First-principles data

| Crystal | Space group | Method | Remark | E_form [eV atom⁻¹] |
|---|---|---|---|---|
| Al3NSb2 | P3m1 | PET-MAD-S 1.6 (machine-learned potential) | - | -0.08 |
| EuAlGe | P-6m2 | PBEsol | - | -0.61 |
| Mo2PtNiSi4 | Pm | PBE | doubtful: it includes the strain energy of another functional's geometry | -0.35 |
| Rb2InScF6 | Fm-3m | PBEsol | - | -3.03 |
| SnPtS2Se2 | P3m1 | MACE-MPA-0 (machine-learned potential) | doubtful: it includes the strain energy of another functional's geometry | -0.33 |
| Ni6SiTe2 | I4mm | PBE | doubtful: it includes the strain energy of another functional's geometry | -0.21 |
| Ag2PbSnSe4 | I-4 | PET-OMat-S (machine-learned potential) | - | -0.28 |
| BaPbTi2O6 | Pmm2 | MACE-MPA-0 (machine-learned potential) | - | -2.85 |
| ordered Sc0.8In0.2N | R-3m | SCAN | doubtful: it includes the strain energy of another functional's geometry | -1.75 |
| BiSb5S6 | P3m1 | PBE+D3(BJ) | - | -0.30 |
| ordered InAs0.25Sb0.75 | P-4m2 | PBEsol+D3(BJ) | doubtful: it includes the strain energy of another functional's geometry | -0.02 |
| HfTaNb2N4 | R-3m | LDA | doubtful: it includes the strain energy of another functional's geometry | -1.83 |